Calculated properties

When a Ga vacancy with added 3 H near the interface of Si3N4 on the polar faces of Al0.25Ga0.75N (site in Al<sub>0.25</sub>Ga<sub>0.75</sub>N, distance to interface 1 = 3.2 Å, Al<sub>0.25</sub>Ga<sub>0.75</sub>N(0001) metal face next to Si<sub>3</sub>N<sub>4</sub>) is calculated with HSE06 (remark: one site in one model; this method missed its lab check), the (+1/0) charge transition level above the VBM of Al<sub>0.25</sub>Ga<sub>0.75</sub>N is 0.65 eV.